First-principles data

S incorporated on the O sublattice (S_O) in A-site-ordered perovskite CaMn₃V₄O₁₂ (1 in 24) was studied in DFT-r2SCAN, where its mean dopant–neighbour distance over the 3 closest atoms equals 2.212 angstrom and its change in average atomic volume equals 3.424 %.

Within DFT-r2SCAN, P incorporated on the S sublattice (PS) (next to 1 Cr and 2 In) in a sheet of InCrS₃ (1 in 12) is found to have a mean dopant–neighbour distance over the 3 closest atoms of 2.454 angstrom.